Computed values

formula	symmetry	theory	result
TiMoSi4C6	Pmm2	LDA	electronic density of states near the Fermi level (within about 0.4 eV) 0.245 states/eV per atom
ordered Sc₀.₄Ga₀.₆N	Imm2	r2SCAN	volume per atom 12.5 Å³/atom